First-principles data

substrate-free Hf0.5Zr0.5O2 film with a thickness of 6 cation layers, cut parallel to the (001) plane of the polar Pca21 crystal, polar axis c, Hf and Zr in alternate planes, 1×2 cell, with 2 × (OH⁻ added on the positive face and H⁺ added on the negative face), doped with 1 La for Hf and 1 F for O per 53 Å² cell, dopants in the middle layers by LDA on r2SCAN+rVV10 geometries (remark: not checked against measurements; includes a lasting rearrangement of the host; includes a rearrangement of a face; sensitive to the arrangement of H; its sign can depend on which middle layer the dopants took) -> change in vacuum-level offset upon doping (positive-polarization face minus negative-polarization face) 0.33 eV
zinc blende GaP in F-43m, V_Ga-Mg_Ga complex, lowest-energy configuration for each charge state by HSE06 (remark: the pair may not be bound; not checked against measurements) -> E(-2/-3) - E_VBM 1.36 eV, dε(-2/-3)/dP, referenced to the VBM 47 meV/GPa, ∂(E_CBM − ε(-2/-3))/∂P -67 meV/GPa
Y-doped polar orthorhombic Hf0.5Zr0.5O2 (Pca2₁) with Y on 12.5% of cation sites and charge-compensating vacancies on 3.12% of O sites, on a (001) polar-phase template at -2% epitaxial strain, in its own energetically favored orientation, one Hf14Zr14Y4O62 quasirandom configuration by r2SCAN (remark: not checked against measurements) -> shortest cell edge in the pseudocubic setting 4.988 angstrom, second-longest pseudocubic lattice parameter 5.167 angstrom, length of the longest pseudocubic cell edge 5.311 angstrom
reaction H2* → 2 H* on Al-terminated Al3Ti(110) precovered with 21.4 H per nm², surface cell area 1.4 nm² by RPBE//rev-vdW-DF2 (remark: the barrier may be too high, as the path starts above the reactants' lowest state; the layer rearranges into a higher form than its reference, and a lower one may exist; DFT didn't follow the whole path) -> activation energy (Ea) relative to the adsorbed reactant state 1.71 eV, transition-state energy referenced to the vapor-phase reactant 1.73 eV